Computed values

Task: estimate the r²SCAN result for diamond-cubic Ge [Fd-3m].
Answer: C66 67.6 GPa

Task: estimate the r²SCAN result for B2 LaAg.
Answer: C66 22.0 GPa